Calculated properties

ωB97M-V//ωB97X-D3(BJ) predicts that ion-pair production in the gas phase (e + WF5(NH2) → WF4(NH2)⁺ + F⁻ + e) (remark: not checked against measurements) has a thermodynamic threshold (T = 0 K) of 9.53 eV.
DFT-r2SCAN gives monoclinic P21/c ZrO2 doped with 3.12% C on the cation sites (relaxed lattice parameters and positions (zero stress), one Zr31CO64 SQS, no configurational averaging) (remark: not checked against measurements) a mean electronic dielectric constant of 4.76.